DFT (r2SCAN) predicts that hexagonal ZrPtAl (P$\bar{6}$2c) has a shear modulus of 54.4 GPa, an E of 147 GPa, a lateral contraction ratio ν of 0.35, a theoretical density of 9.78 g/cm³, a bulk modulus of elasticity of 166 GPa and an A^U of 4.3.
r²SCAN+U gives monoclinic Cr$_{2}$P$_{4}$O$_{13}$ (P2$_{1}$/c) a shear modulus of 57.8 GPa, an E of 136 GPa, a lateral contraction ratio ν of 0.18, a theoretical density of 3.19 g/cm³, a bulk modulus of elasticity of 68.9 GPa and an A^U of 0.57.
DFT (r2SCAN) gives V2MnIr2CuGa2 (P-4m2) a shear modulus of 36.4 GPa, an E of 103 GPa, a lateral contraction ratio ν of 0.41, a theoretical density of 11.5 g/cm³, a bulk modulus of elasticity of 201 GPa and an A^U of 35.
DFT (r2SCAN) gives monoclinic Sn$_{2}$P$_{5}$O$_{15}$ (Pc) a shear modulus of 21.4 GPa, an E of 54.8 GPa, a lateral contraction ratio ν of 0.28, a theoretical density of 3.40 g/cm³, a bulk modulus of elasticity of 38.2 GPa and an A^U of 0.92.
DFT (r2SCAN) predicts that trigonal Ti$_{3}$TaGe$_{2}$C$_{2}$ (P3m1) has a shear modulus of 107 GPa, an E of 268 GPa, a lateral contraction ratio ν of 0.25, a theoretical density of 7.61 g/cm³, a bulk modulus of elasticity of 181 GPa and an A^U of 0.26.
DFT (r2SCAN) predicts that tetragonal NbNi$_{12}$Al$_{3}$ (P4/mmm) has a shear modulus of 105 GPa, an E of 269 GPa, a lateral contraction ratio ν of 0.29, a theoretical density of 8.12 g/cm³, a bulk modulus of elasticity of 209 GPa and an A^U of 0.88.
r²SCAN+rVV10 predicts that trigonal MgBr$_{2}$ (P$\bar{3}$m1) has a shear modulus of 12.4 GPa, an E of 31.2 GPa, a lateral contraction ratio ν of 0.26, a theoretical density of 3.85 g/cm³, a bulk modulus of elasticity of 18.6 GPa and an A^U of 3.0. When MgBr2 (P-3m1) is measured, the density is 3.7 g/cm³ (298 K).
r²SCAN+rVV10 gives monoclinic BiAsO$_{3}$ (P2$_{1}$/m) a shear modulus of 20.5 GPa, an E of 51.4 GPa, a lateral contraction ratio ν of 0.25, a theoretical density of 6.84 g/cm³, a bulk modulus of elasticity of 24.9 GPa and an A^U of 3.8.
DFT (r2SCAN) predicts that tetragonal CrZn$_{8}$ (I4/mmm) has a shear modulus of 38.7 GPa, an E of 102 GPa, a lateral contraction ratio ν of 0.32, a theoretical density of 7.50 g/cm³, a bulk modulus of elasticity of 95.9 GPa and an A^U of 0.23.
r²SCAN+U predicts that monoclinic KLiMn$_{2}$Si$_{4}$O$_{12}$ (C2/m) has a shear modulus of 31.1 GPa, an E of 82.1 GPa, a lateral contraction ratio ν of 0.32, a theoretical density of 3.24 g/cm³, a bulk modulus of elasticity of 57.2 GPa and an A^U of 15. As measured, it has a density of 3.21 g/cm³ (norrishite 1M, single crystal, calculated from X-ray cell).
DFT (r2SCAN) gives tetragonal Ti$_{3}$Ni$_{4}$Bi$_{2}$Sb$_{2}$ (I$\bar{4}$2m) a shear modulus of 61.7 GPa, an E of 157 GPa, a lateral contraction ratio ν of 0.28, a theoretical density of 8.29 g/cm³, a bulk modulus of elasticity of 117 GPa and an A^U of 0.01.
DFT (r2SCAN) predicts that triclinic Mn$_{2}$Pd$_{5}$Pt$_{2}$ (P$\bar{1}$) has a shear modulus of 62.7 GPa, an E of 168 GPa, a lateral contraction ratio ν of 0.34, a theoretical density of 12.8 g/cm³, a bulk modulus of elasticity of 179 GPa and an A^U of 1.0.